DFT results

cubic CuCs₂SbBr₆ (Fm3̄m, No. 225) by HSEsol -> formation enthalpy -1.17 eV/atom
MoTcFeB2 (Cmmm) by r²SCAN -> formation enthalpy -0.40 eV/atom
PbFCl-type CaBrF by r²SCAN -> formation enthalpy -3.31 eV/atom
CsCl-type CaPd (Pm-3m) by GGA-PBE -> formation enthalpy -0.66 eV/atom
triclinic lutetium cobalt fluoride LuCoF₆ (P1̄, No. 2) by r²SCAN+U -> formation enthalpy -3.22 eV/atom
monoclinic zirconium tantalum molybdenum carbide Zr₆Ta₃Mo₂C₉ (C2/m, No. 12) by r²SCAN -> formation enthalpy -0.74 eV/atom
cubic Mg₂NiSn intermetallic (F4̄3m, No. 216) by r²SCAN -> formation enthalpy -0.03 eV/atom
Li3InCl6 (C2) by r²SCAN -> formation enthalpy -1.79 eV/atom
hexagonal GdSc₂ intermetallic (P6/mmm, No. 191) by GGA-PBE -> formation enthalpy 0.06 eV/atom
hexagonal V₄CN₃ (P6₃/mmc, No. 194) by r²SCAN -> formation enthalpy -1.10 eV/atom
orthorhombic Rb₂TeS₂ (Pmmn, No. 59) by r²SCAN+rVV10 -> formation enthalpy -0.98 eV/atom
monoclinic LaNI (C2/m, No. 12) by r²SCAN -> formation enthalpy -1.55 eV/atom
tetragonal potassium platinum iodide K₂PtI₄ (P4/mmm, No. 123) by r²SCAN -> formation enthalpy -1.04 eV/atom
tetragonal sodium aluminum selenide NaAlSe₂ (I4/mcm, No. 140) by HSEsol -> formation enthalpy -1.17 eV/atom
rhombohedral rubidium erbium sulfide RbErS₂ (R3̄m, No. 166) by r²SCAN+rVV10 -> formation enthalpy -2.18 eV/atom
tetragonal Ti₂La₃O₄N₃ (I4̄m2, No. 119) by HSE06 -> formation enthalpy -2.62 eV/atom
rhombohedral nickel tin bismuth sulfide Ni₃SnBiS₂ (R3̄m, No. 166) by r²SCAN -> formation enthalpy -0.32 eV/atom
monoclinic MnBiSe₂I (C2/m, No. 12) by r²SCAN -> formation enthalpy -0.66 eV/atom
K2SiF6 (P-3m1) by r²SCAN0 -> formation enthalpy -3.50 eV/atom; vs experiment: K2SiF6 (cubic, Fm-3m): formation enthalpy -2966 kJ/mol
alpha-SnSe by r²SCAN -> formation enthalpy -0.46 eV/atom; vs experiment: formation enthalpy -88.7 kJ/mol (298.15 K)
cubic Mg₈Rh₂Pt₃Sn₃ intermetallic (Pm3̄m, No. 221) by r²SCAN -> formation enthalpy -0.47 eV/atom
monoclinic lutetium silver copper sulfide LuAgCu₄S₄ (P2₁/c, No. 14) by HSE06 -> formation enthalpy -0.75 eV/atom
orthorhombic calcium magnesium phosphide Ca₂MgP₂ (Pmmn, No. 59) by r²SCAN -> formation enthalpy -1.18 eV/atom
monoclinic lithium tin fluoride Li₂SnF₆ (C2/m, No. 12) by GGA-PBE -> formation enthalpy -2.73 eV/atom
Gd2ONH (P3m1) by r²SCAN -> formation enthalpy -2.13 eV/atom
monoclinic YH₂S₂I (P2₁/m, No. 11) by r²SCAN+D4 -> formation enthalpy -1.14 eV/atom
monoclinic titanium tungsten osmium silicide Ti₄W₃Os₅Si₆ (C2, No. 5) by GGA-PBE -> formation enthalpy -0.55 eV/atom
YPt4Al (Pmma) by r²SCAN -> formation enthalpy -1.09 eV/atom
BaSr2WO6 (F-43m) by r²SCAN -> formation enthalpy -2.91 eV/atom
monoclinic FeRa₂GeO₆ (P2₁, No. 4) by r²SCAN -> formation enthalpy -2.25 eV/atom
trigonal Sc₄Ag₂ZnSn₂ intermetallic (P3̄m1, No. 164), spin polarization neglected by r²SCAN -> formation enthalpy -0.37 eV/atom
orthorhombic yttrium osmium iridium boride YOsIrB₂ (F222, No. 22) by GGA-PBE -> formation enthalpy -0.63 eV/atom